DFT results

Hf$_{0.5}$Zr$_{0.5}$O$_2$ in the tetragonal P42/nmc phase with 6.25% titanium substitution on the cation sublattice (epitaxially strained to the (001) plane of the polar phase at +1% biaxial strain, in its own lowest-energy orientation, single Hf$_{15}$Zr$_{15}$Ti$_2$O$_{64}$ SQS) was studied in r2SCAN+rVV10 (remark: the tetragonal cell is distorted, and is tetragonal only on average), where its effective coordination number of O equals 3.1 and its mean bond length of O equals 2.112 Å.